Formula & Functional & Remark & Γ_ex per path for adatom exchange with a surface atom at 25 °C [s⁻¹] & Γ_ex per path for adatom exchange with a surface atom at 100 °C [s⁻¹] & Γ_ex per path for adatom exchange with a surface atom at 250 °C [s⁻¹] & Γ_ex per path for adatom exchange with a surface atom at 400 °C [s⁻¹] \\
\hline
a single Ni adatom on Al(111) under 1.5% of biaxial tension & transition-state theory on RPBE with r²SCAN+rVV10's prefactor & not checked against measurements; the prefactor is assumed, and may be tenfold off; only a scale, as the barrier is under 3 kT & 1.9e+11 & 3.3e+11 & 6.5e+11 & 9.3e+11 \\
lone Ga ad-atom on Cu(110) & transition-state theory on PBEsol with r²SCAN+rVV10's prefactor & the same calculation in r2SCAN+rVV10 missed its lab check on barriers; the prefactor is assumed, and may be tenfold off & 1.5e+07 & 1.7e+08 & 2.6e+09 & 1.2e+10 \\
lone Mn ad-atom on Au(111) & transition-state theory on r²SCAN+rVV10 & this method missed its lab check on barriers; the prefactor is assumed, and may be tenfold off & 89 & 11000 & 2.7e+06 & 5.7e+07 \\